Calculated properties

At the r2SCAN-D4/SMD//B3LYP-D4 level, the aqueous oxidation of the In-P bond of In(OH)2(H2O)-PH2 (a cluster model of InP) by H2O2 (2 further explicit waters, etchant at 1 mol/L, multistep oxidation) (remark: this method missed its lab check; includes the metal's uptake of water; the metal may hold too few waters) shows a ΔG‡ of TS4 measured from the separated reactants (In–O bond-forming step, 25 °C) of -321.1 kJ mol⁻¹, a Gibbs energy of the fourth intermediate relative to the separated reactants (with the bond whole and a new group other than water on the metal after the oxidant has split, 25 °C) of -327.1 kJ/mol, a G(TS5) − G(separated reactants) at 25 °C for the step with 2 H transfers of -314.4 kJ mol⁻¹, a Gibbs energy of the fifth intermediate relative to the separated reactants (with the bond whole and a new group other than water on the metal after the oxidant has split, 25 °C) of -331.2 kJ/mol, a Gibbs energy of the sixth transition state relative to the separated reactants (In-P breaks and H transfer, 25 °C) of -278.2 kJ/mol and a ΔG of the product complex vs. separated reactants (25 °C) of -432.9 kJ mol⁻¹.
According to LC-ωPBE-D3(BJ)/SMD//B3LYP-D4, the breaking of the Zr-O bond in a cluster model of ZrO2, Zr(OH)2F-OZr(OH)3, by aqueous H2O2 along a pathway that preserves the latter's O-O bond (1 M etchant, 3 more waters treated explicitly, bond from the metal to the incoming group forms first) (remark: this method missed its lab check; includes the metal's uptake of water; the metal may hold too few waters; forms with a further bridge, which can be much lower, were left out) has a ΔG_TS4 relative to the sum of the isolated reactants (transfer of 2 H, T = 25 °C) of -56.7 kJ mol⁻¹, a G(INT4) − G(separated reactants), bond intact, new non-aqua group on the metal, 25 °C of -107.9 kJ mol⁻¹, a ΔG of TS5 (Zr–O cleavage) vs. separated reactants at 25 °C of -52.1 kJ mol⁻¹ and a ΔG of the product complex vs. separated reactants (25 °C) of -75.8 kJ mol⁻¹.
At the ωB97M-V/C-PCM//B3LYP-D4 level, the Zr–N bond-breaking step in wet etching of surface-oxidized zirconium nitride by aqueous H2O2 (Zr(OH)3-NHZr(OH)3 cluster, no O–O scission) (1 M etchant, 3 more waters treated explicitly, bond from the metal to the incoming group forms first) (remark: this method missed its lab check; includes the metal's uptake of water; the metal may hold too few waters; forms with a further bridge, which can be much lower, were left out) shows a Gibbs free energy of TS4 (Zr–N cleavage and H transfer) relative to the separated reactants at 25 °C of -163.2 kJ mol⁻¹ and a ΔG of the product complex vs. separated reactants (25 °C) of -277.7 kJ mol⁻¹.
According to ωB97M-V/SMD//B3LYP-D4, the aqueous cleavage of the Si-N bond of SiF3-N(SiH3)2 (a cluster model of silicon nitride) by HF (2 further explicit waters, etchant at 1 mol/L, associative path) (remark: this method missed its lab check; no saddle was found, so a constrained structure stands in for it) has a relative Gibbs energy of TS4 (Si-N bond breaking, 25 °C, separated reactants set to zero) of -8.1 kJ mol⁻¹.
At the DLPNO-CCSD(T)/CBS//B3LYP-D4 plus ωB97M-V/SMD solvation level, the cleavage of the Si–O bond by aqueous F⁻ in the Si(OSiH3)F2-OSiH3 cluster model of SiO2 (associative attack at 1 molar etchant, with 2 more water molecules included explicitly) (remark: this method missed its lab check; in ωB97M-V/SMD it lies below a neighboring minimum, so is no barrier from that side) shows a relative Gibbs energy of TS4 (Si-O bond breaking, 25 °C, separated reactants set to zero) of 29.7 kJ mol⁻¹.
According to LC-ωPBE-D3(BJ)/SMD//B3LYP-D4, the reaction Ge(OH)2F-GeH3 + HF2⁻ (Ge-Ge cleavage, aqueous, Ge cluster model) (associative attack at 1 molar etchant, with 3 more water molecules included explicitly) (remark: this method missed its lab check; in ωB97M-V/SMD it lies below a neighboring minimum, so is no barrier from that side) has a G_rel of the 4th TS (H transfer, 25 °C, zero at separated reactants) of 130.6 kJ mol⁻¹.
At the ωB97M-V/C-PCM//B3LYP-D4 level, the aqueous Si(OSiH3)F2-OSiH3 + HF2⁻ reaction (Si–O cleavage, SiO2 cluster model) (associative attack at 1 molar etchant, with 6 more water molecules included explicitly) (remark: this method missed its lab check) shows a relative Gibbs energy of TS4 (Si-O bond breaking, 25 °C, separated reactants set to zero) of 13.3 kJ mol⁻¹ and a ΔG of the product complex vs. separated reactants (25 °C) of -0.6 kJ mol⁻¹.
At the ωB97M-V/C-PCM//B3LYP-D4 level, germanium–oxygen bond rupture by H2O2 in water, with the oxygen–oxygen bond preserved, for the GeF3–OSi(OH)3 cluster representing germanium silicate (associative attack at 1 molar etchant, with 3 more water molecules included explicitly) (remark: this method missed its lab check) shows a relative Gibbs energy of TS4 (Ge-O bond breaking, 25 °C, separated reactants set to zero) of 2.9 kJ mol⁻¹ and a ΔG of the product complex vs. separated reactants (25 °C) of 5.4 kJ mol⁻¹.
According to LC-ωPBE-D3(BJ)/SMD//B3LYP-D4, the aqueous cleavage of the Si-O bond of SiF3-OGa(OH)2(H2O) (a cluster model of a silicate of Ga) by HF (3 further explicit waters, etchant at 1 mol/L, associative path) (remark: this method missed its lab check; in ωB97M-V/SMD it lies below a neighboring minimum, so is no barrier from that side; includes the metal's uptake of water; the metal may hold too few waters; forms with a further bridge, which can be much lower, were left out) has a G_rel of the 4th TS (H transfer, 25 °C, zero at separated reactants) of -28.5 kJ mol⁻¹.